According to DFT-r2SCAN, Ni5Ga2Al in Cmmm has a single-crystal elastic constant C11 of 231 GPa, a single-crystal elastic constant C12 of 165 GPa, a single-crystal elastic constant C13 of 165 GPa, a single-crystal elastic constant C22 of 272 GPa, a single-crystal elastic constant C23 of 127 GPa and a single-crystal elastic constant C33 of 281 GPa. According to DFT-r2SCAN, BaSrAgGe3 in Fmmm has a single-crystal elastic constant C44 of 24.3 GPa, a single-crystal elastic constant C55 of 44.3 GPa and a single-crystal elastic constant C66 of 31.3 GPa.